Computed values

Within RPBE, Zr-for-Cu substitution at the (211) twin boundary in θ-CuAl2 (1 solute atom per 0.74 nm²) (remark: not checked against measurements; a lower, rearranged form isn't counted; may depend strongly on the coverage) is found to have a Rice-Wang embrittlement energy per solute atom, signed negative for embrittlers and positive for cohesion enhancers, solute at its lowest-energy site on either fracture surface of -0.39 eV.

Within PBEsol, Ag at the Cu(111)/W(110) coincidence interface (area per solute 1.11 nm², surface cell ratio 10:8, relative rotation 5.3°, residual W strain -0.3% / -2.3%) (remark: the same calculation in r2SCAN missed its lab check; an idealized interface, with no sites tried inside the W; the conductor would break within itself first) is found to have a Rice-Wang ΔW_sep per solute, solute retained on the cleaved Cu surface (< 0 embrittling) of -0.48 eV.

Li segregated at the Σ5 (210)[001] symmetric tilt grain boundary in bcc Mo (1 solute atom per 0.89 nm²) was studied in r²SCAN (remark: only its sign was checked against measurements), where its Rice-Wang embrittlement energy per solute atom, signed negative for embrittlers and positive for cohesion enhancers, solute at its lowest-energy site on either fracture surface equals -1.94 eV and its Δ(2γ_int), solute at its most stable site on either fracture surface equals -0.35 J m-2.

Within rev-vdW-DF2, atomic silicon at the coherent boundary between (111)-oriented Cu and two-layer h-BN (1 solute per 0.66 nm², 1:1 surface unit cell match, twist angle 0°, BN strain 0.7% and 0.7%) (remark: the same calculation in r2SCAN missed its lab check; an idealized interface, with no sites tried inside the BN; includes a transfer of charge that parted faces wouldn't have) is found to have a ΔW_sep per solute atom (Rice-Wang), solute on the BN fracture surface, negative for embrittlement of 4.44 eV.

Within PBEsol, Ta substituting for Si at the coincidence interface of tetragonal MoSi2(110) with Ti-terminated TiN(111) (one solute atom per 0.71 nm², matched at 4:9 surface cells, rotated by 0.1°, TiN strained by 0.9% and 0.6%) (remark: the same calculation in r2SCAN missed its lab check; an idealized interface, with no sites tried inside the TiN; the conductor would break within itself first) is found to have a ΔW_sep per solute atom (Rice-Wang), solute on the TiN fracture surface, negative for embrittlement of 2.52 eV.

Within RPBE, Be at the Cu(111)/Ru(0001) coincidence interface (area per solute 0.72 nm², surface cell ratio 13:12, relative rotation 16.1°, residual Ru strain -2.7% / -2.7%) (remark: the same calculation in r2SCAN missed its lab check; an idealized interface, with no sites tried inside the Ru; the conductor would break within itself first) is found to have a Rice-Wang ΔW_sep per solute, solute retained on the cleaved Ru surface (< 0 embrittling) of 0.53 eV.

Within RPBE, argon at the commensurate interface between Cu(111) and the Ta-terminated (0001) surface of trigonal Ta2N (1 solute per 0.72 nm², 13:9 surface unit cell match, twist angle 13.9°, Ta2N strain -1.2% and -1.2%) (remark: the same calculation in r2SCAN missed its lab check; an idealized interface, with no sites tried inside the Ta2N; the conductor would break within itself first) is found to have a Rice-Wang ΔW_sep per solute, solute retained on the cleaved Cu surface (< 0 embrittling) of -5.24 eV.

S at the coincidence interface of Mo(110) with N-terminated WC-type TaN(0001) (one solute atom per 1.05 nm², matched at 15:14 surface cells, rotated by 0.4°, TaN strained by 1.4% and -0.7%) was studied in PBEsol (remark: the same calculation in r2SCAN missed its lab check; an idealized interface, with no sites tried inside the TaN; the fracture surfaces are metastable), where its ΔW_sep per solute atom (Rice-Wang), solute on the TaN fracture surface, negative for embrittlement equals -1.50 eV.

As at the coincidence boundary between Mo (001) and TiN (001) (1 solute per 0.79 nm², 8:9 surface unit cell match, twist angle 45°, TiN strain -0.7% and -0.7%) was studied in PBEsol (remark: the same calculation in r2SCAN missed its lab check; an idealized interface, with no sites tried inside the TiN), where its ΔW_sep per solute atom (Rice-Wang), solute on the TiN fracture surface, negative for embrittlement equals 2.00 eV.

F at the Σ3 (111)[1-10] symmetric tilt grain boundary in fcc Al (one solute atom per 0.83 nm²) was studied in RPBE (remark: only its sign in r2SCAN was checked against measurements), where its Rice-Wang change in work of separation per solute atom, solute left in its as-cleaved position (negative if embrittling) equals -1.31 eV.

Within PBEsol, Mn substituting for Al at the Σ11 (113)[1-10] symmetric tilt grain boundary in L12 Al3Sc (one solute atom per 1.11 nm²) (remark: not checked against measurements) is found to have a Rice-Wang change in work of separation per solute atom, solute left in its as-cleaved position (negative if embrittling) of 0.88 eV.

Within r²SCAN, interstitial H at the (10-12) twin boundary in WC-type TaN (one solute atom per 0.69 nm²) (remark: not checked against measurements) is found to have a Rice-Wang embrittlement energy per solute atom, signed negative for embrittlers and positive for cohesion enhancers, solute at its lowest-energy site on either fracture surface of -1.02 eV, a Δ(2γ_int), solute at its most stable site on either fracture surface of -0.24 J m-2 and an E(solute at its most stable site on either fracture surface) − E(solute on an interstitial site in bulk TaN) of -2.33 eV.

Within RPBE+D4, aluminum at the coincidence interface joining Ir(111) to a graphene bilayer (1 solute per 0.83 nm², 13:16 surface-cell coincidence, twist 13.9°, graphene strain -0.5% and -0.5%) (remark: the same calculation in r2SCAN missed its lab check; an idealized interface, with no sites tried inside the graphene; its dispersion energy is unsure; its electronic state is unsure) is found to have a Rice-Wang strengthening energy per solute atom (negative if embrittling) with the solute on the graphene fracture surface of 4.67 eV.

Within r²SCAN, interstitial N at the coincidence interface of C54 TiSi2(001) with Si-terminated 3C-SiC(111) (area per solute 0.59 nm², commensurate at 3:7 surface cells, twist angle of 10.7°, in-plane strains of 1.6% and 1% in SiC, lattice axes labelled a < b < c) (remark: this method missed its lab check; an idealized interface, with no sites tried inside the SiC; may depend strongly on the coverage) is found to have a ΔW_sep per solute atom (Rice-Wang), solute on the TiSi2 fracture surface, negative for embrittlement of 0.20 eV and a solute effect on work of separation, ΔW_sep per unit area, solute on the TiSi2 cleavage surface of 0.05 J m-2.

P at the Rh(111)/Ti(0001) coincidence interface (area per solute 1.00 nm², surface cell ratio 16:13, relative rotation 13.9°, residual Ti strain 1.6% / 1.6%) was studied in RPBE (remark: the same calculation in r2SCAN missed its lab check; an idealized interface, with no sites tried inside the Ti; the conductor would break within itself first), where its Rice-Wang ΔW_sep per solute, solute retained on the cleaved Rh surface (< 0 embrittling) equals -0.86 eV.

Within PBEsol, interstitial N at the Si-terminated CoSi2(111)/Ru(0001) coincidence interface (area per solute 0.86 nm², surface cell ratio 7:13, relative rotation 5.2°, residual Ru strain 2% / 2%) (remark: the same calculation in r2SCAN missed its lab check; an idealized interface, with no sites tried inside the Ru; the conductor would break within itself first) is found to have a ΔW_sep per solute atom (Rice-Wang), solute on the CoSi2 fracture surface, negative for embrittlement of -0.68 eV.

Within PBEsol, substitutional W on Al sites at the RuAl(110)/O-terminated α-quartz SiO2(0001) coincidence interface (1 solute per 1.26 nm², 10:6 surface unit cell match, twist angle 0°, SiO2 strain 1.1% and -1%) (remark: the same calculation in r2SCAN missed its lab check; an idealized interface, with no sites tried inside the SiO2; the partner has distorted; the interface was relaxed in a higher electronic state; the conductor would break within itself first; the fracture surfaces are metastable; the bare oxygen-rich face may have a lower form) is found to have a ΔW_sep per solute atom (Rice-Wang), solute on the RuAl fracture surface, negative for embrittlement of 0.02 eV.

Within RPBE, Mn on the Al site at the coincidence interface between Al3Sc(111) and Ta-terminated TaN(0001) in the WC structure (1 solute per 0.87 nm², 1:4 surface unit cell match, twist angle 0°, TaN strain -1.6% and -1.6%) (remark: the same calculation in r2SCAN missed its lab check; an idealized interface, with no sites tried inside the TaN; the conductor would break within itself first) is found to have a ΔW_sep per solute atom (Rice-Wang), solute on the Al3Sc fracture surface, negative for embrittlement of -0.03 eV.

Within r²SCAN, interstitial H at the Σ5 (310)[001] symmetric tilt grain boundary in rock-salt TiN (1 solute atom per 0.57 nm²) (remark: not checked against measurements) is found to have a Rice-Wang embrittlement energy per solute atom, signed negative for embrittlers and positive for cohesion enhancers, solute at its lowest-energy site on either fracture surface of -0.64 eV, a Δ(2γ_int), solute at its most stable site on either fracture surface of -0.18 J m-2 and an E(solute at its most stable site on either fracture surface) − E(solute on an interstitial site in bulk TiN) of -3.21 eV.

Within PBEsol, Ir at the coincidence interface of Cu(111) with β-Si3N4(0001) (one solute atom per 0.50 nm², matched at 9:1 surface cells, rotated by 0°, Si3N4 strained by -0.3% and -0.3%) (remark: the same calculation in r2SCAN missed its lab check; an idealized interface, with no sites tried inside the Si3N4; the conductor would break within itself first; the fracture surfaces are metastable) is found to have a Rice-Wang ΔW_sep per solute, solute retained on the cleaved Cu surface (< 0 embrittling) of 0.37 eV.

Within PBEsol, Ga at the coincidence interface of Cu(111) with N-terminated TiN(111) (one solute atom per 0.66 nm², matched at 4:3 surface cells, rotated by 30°, TiN strained by -2.4% and -2.4%) (remark: the same calculation in r2SCAN missed its lab check; an idealized interface, with no sites tried inside the TiN) is found to have a Rice-Wang ΔW_sep per solute, solute retained on the cleaved Cu surface (< 0 embrittling) of -0.47 eV.

fcc Ag Σ11 (113)[1-10] symmetric tilt grain boundary containing S solute (1 solute atom per 0.70 nm²) was studied in RPBE (remark: only its sign in r2SCAN was checked against measurements), where its Rice-Wang embrittlement energy per solute atom, signed negative for embrittlers and positive for cohesion enhancers, solute at its lowest-energy site on either fracture surface equals -1.10 eV.

Within r²SCAN, Rh-site Sn at the [1-10] symmetric tilt Σ3 (111) grain boundary in CsCl-type RhAl (1 solute atom per 0.61 nm²) (remark: not checked against measurements; the fracture surfaces are metastable) is found to have a Rice-Wang embrittlement energy per solute atom, signed negative for embrittlers and positive for cohesion enhancers, solute at its lowest-energy site on either fracture surface of -2.84 eV, a Δ(2γ_int), solute at its most stable site on either fracture surface of -0.74 J m-2 and a ΔE_seg,surf vs substitutional site in bulk RhAl, most stable site on either fracture surface, negative if bound of -5.30 eV.

Zr at the coincidence-site-lattice interface Ru(0001)/β-Si3N4(0001) (1 solute per 1.58 nm², 25:3 surface unit cell match, twist angle 30°, Si3N4 strain 2.6% and 2.6%) was studied in r²SCAN (remark: this method missed its lab check; an idealized interface, with no sites tried inside the Si3N4; the fracture surfaces are metastable; includes a transfer of charge that parted faces wouldn't have), where its ΔW_sep per solute atom (Rice-Wang), solute on the Si3N4 fracture surface, negative for embrittlement equals 0.34 eV and its solute effect on work of separation, ΔW_sep per unit area, solute on the Si3N4 cleavage surface equals 0.03 J m-2.

manganese substituted for scandium at the coincidence-site-lattice (CSL) interface of Al3Sc(111) and Ru(0001) (area per solute 0.87 nm², surface cell ratio 3:13, relative rotation 16.1°, residual Ru strain 2.7% / 2.7%) was studied in RPBE (remark: the same calculation in r2SCAN missed its lab check; an idealized interface, with no sites tried inside the Ru; the conductor would break within itself first), where its ΔW_sep per solute atom (Rice-Wang), solute on the Al3Sc fracture surface, negative for embrittlement equals 0.22 eV.

Within RPBE, Ru in the symmetric tilt Σ3(111)/[1-10] GB of fcc Ir (1 solute atom per 0.77 nm²) (remark: only its sign in r2SCAN was checked against measurements) is found to have a Rice-Wang change in work of separation per solute atom, solute left in its as-cleaved position (negative if embrittling) of 0.31 eV.

Na at the Σ5 (310)[001] symmetric tilt grain boundary in fcc Cu (one solute atom per 0.81 nm²) was studied in RPBE (remark: only its sign in r2SCAN was checked against measurements), where its Rice-Wang change in work of separation per solute atom, solute left in its as-cleaved position (negative if embrittling) equals -0.72 eV.

Within r²SCAN, Ir-site Ta at the [1-10] symmetric tilt Σ3 (112) grain boundary in CsCl-type IrAl (1 solute atom per 0.88 nm²) (remark: not checked against measurements) is found to have a Rice-Wang change in work of separation per solute atom, solute left in its as-cleaved position (negative if embrittling) of -0.40 eV, a Δ(2γ_int), solute left at its as-cleaved site of -0.07 J m-2 and a segregation energy at the free surface without solute redistribution after cleavage, zero at a substitutional site in bulk IrAl (negative = segregates) of -1.47 eV.

zirconium at the coincidence-lattice interface of rhodium (111) with the oxygen-terminated (0001) face of α-quartz SiO2 (1 solute per 0.81 nm², 13:4 surface unit cell match, twist angle 13.9°, SiO2 strain -1.5% and -1.5%) was studied in RPBE (remark: the same calculation in r2SCAN missed its lab check; an idealized interface, with no sites tried inside the SiO2; the fracture surfaces are metastable; the bare oxygen-rich face may have a lower form), where its Rice-Wang ΔW_sep per solute, solute retained on the cleaved Rh surface (< 0 embrittling) equals 3.11 eV.

Within RPBE, V solute at the Cu(111)∥bcc-Ta(110) CSL interface (area per solute 0.78 nm², surface cell ratio 14:10, relative rotation 10.2°, residual Ta strain 3.1% / -2.7%) (remark: the same calculation in r2SCAN missed its lab check; an idealized interface, with no sites tried inside the Ta; the conductor would break within itself first) is found to have a Rice-Wang ΔW_sep per solute, solute retained on the cleaved Cu surface (< 0 embrittling) of 0.47 eV.

Within r²SCAN, substitutional P on Rh sites at the RhAl(110)/O-terminated α-quartz SiO2(0001) coincidence interface (1 solute per 1.25 nm², 10:6 surface unit cell match, twist angle 0°, SiO2 strain 0.9% and -1.1%) (remark: this method missed its lab check; an idealized interface, with no sites tried inside the SiO2; the partner has distorted; a lower, rearranged form isn't counted; the conductor would break within itself first; the fracture surfaces are metastable; the bare oxygen-rich face may have a lower form) is found to have a ΔW_sep per solute atom (Rice-Wang), solute on the RhAl fracture surface, negative for embrittlement of 1.84 eV and a solute effect on work of separation, ΔW_sep per unit area, solute on the RhAl cleavage surface of 0.23 J m-2.

Within r²SCAN, substitutional Co at the Ni site of the Σ5 (210)[001] symmetric tilt grain boundary in CsCl-type NiAl (1 solute atom per 0.73 nm²) (remark: not checked against measurements; the host has moments that may be an artifact) is found to have a Rice-Wang embrittlement energy per solute atom, signed negative for embrittlers and positive for cohesion enhancers, solute at its lowest-energy site on either fracture surface of -0.06 eV, a Δ(2γ_int), solute at its most stable site on either fracture surface of -0.01 J m-2 and a ΔE_seg,surf vs substitutional site in bulk NiAl, most stable site on either fracture surface, negative if bound of -0.04 eV.